First-principles data

We ran r²SCAN on Sr₂Ca₂AsBiO in I4mm (remark: doubtful) and found that its directional harmonic mean hole mass ⟨1/mh*⟩⁻¹ is 0.317 m_0.

We ran HSE on YScTl₂S₄ in P2/m and found that its calculated band-gap energy is 1.50 eV.

When TiCo₆Si₅ in Cmmm (at 6 GPa) is calculated with r²SCAN, the density of electronic states g(E) within roughly 0.4 eV on either side of the Fermi level is 0.387 states/eV per atom, the spin polarisation near the Fermi level is 13.23 % and the max. atomic spin moment ms is 1.094 μ_B.

We ran GGA-PBEsol on Na₂BePbP₂ in P3m1 and found that its volume is 21.6 A^3/atom.

When GdLa2O4Cl in P4/mmm is calculated with GGA-PBEsol, the formation energy per atom is -3.31 eV atom⁻¹.

We ran HSE on CuInTe₂ in Pmn2₁ (remark: doubtful: it includes the strain energy of another functional's geometry) and found that its relative energy E_rel (reference: I-42d structure) is 55.16 meV/atom.

We ran MACE-MPA-0 (machine-learned potential) on Hf3Zr2N4 in C2/m (+2.4% biaxial strain in the (001) plane) and found that its strain-induced change in total energy is 18.40 meV/atom and its mean in-plane stress σ∥ (positive = tensile) is 8.965 GPa.

We ran PET-OMat-S (machine-learned potential) on La₃Ga in P4/mmm and found that its G_VRH is 18.07 GPa, its Hill-averaged Young's modulus is 46.21 GPa, its elastic stiffness c11 is 54.95 GPa, its elastic stiffness c12 is 27.94 GPa, its elastic stiffness c13 is 27.52 GPa and its elastic stiffness c33 is 41.14 GPa.

When Sr₄PBiS in I4mm (at 3 GPa) is calculated with GLLB-SC, the conduction-band effective mass is 0.18 m_0.

We ran GGA-PBEsol on AgAl3 in Pmmn and found that its volume is 16.2 A^3/atom.

When Nb₃CrC₃ in R3m (+1.5% biaxial strain in the (0001) plane, other dimensions held) is calculated with r²SCAN, the ⟨dNN⟩ is 2.158 angstrom, the min. Nb–1NN distance is 2.187 angstrom and the longest Nb–X distance (X = first-shell neighbor) is 2.278 angstrom.

We ran rev-vdW-DF2 on Cu2HgPbS4 in I-42m and found that its density of electronic states g(E) within roughly 0.2 eV on either side of the Fermi level is 0.279 states/eV per atom.